Calculated properties

formula	space group	theory	result
K2SnO2	P212121	r²SCAN	root-mean-square displacement of K along one axis at 0 K 0.064 Å; root-mean-square displacement of Sn along one axis at 0 K 0.040 Å; root-mean-square displacement of O along one axis at 0 K 0.066 Å
BaGa2SiS6	P1	r²SCAN	specific isochoric heat capacity cv at T = 298 K 0.439 J/g·K